Formula & Symmetry & Functional & Remark & Result \\
\hline
CsYbBr3 & Pm-3m & HSE & doubtful: two programs disagree under PBEsol & lattice parameter a 5.692 Å; average distance from each atom to its closest neighbor 3.082 Å \\
In4Pd6SnPb & C2/m & r²SCAN & - & lattice parameter a 14.00 Å; unit-cell parameter b 4.647 Å; c-axis length 8.176 Å; theoretical density 10.85 g/cc; average distance from each atom to its closest neighbor 2.793 Å; angle β between the conventional lattice vectors a and c 125.0 ° \\